Computed values

atomic H coadsorbed with Cp on Mo(110) (Cp preadsorbed at 1.7 per nm²) (in-plane cell area 1.75 nm²) was studied in RPBE//rev-vdW-DF2 (remark: the same calculation in rev-vdW-DF2 missed its lab check on clean surfaces; the clean surface's cell may differ in width), where its adsorption energy difference from the bare surface (positive if weaker) equals 0.11 eV.

atomic hydrogen adsorbed on the Ru(0001) surface with 2.5 preadsorbed acetylacetonate ligands per nm² (1.59 nm² cell, acac: acetylacetonate) was studied in rev-vdW-DF2 (remark: this method missed its lab check on clean surfaces; the clean surface's cell may differ in width), where its adsorption energy difference from the bare surface (positive if weaker) equals -0.01 eV.

atomic H adsorbed on Rh(111) precovered with 23.5 B per nm² (1.57 nm² cell) was studied in rev-vdW-DF2 (remark: this method missed its lab check on clean surfaces; the layer has a lower arrangement that the search missed; the search may have missed a lower arrangement of the layer; the clean surface's cell may differ in width), where its adsorption energy difference from the bare surface (positive if weaker) equals -0.15 eV.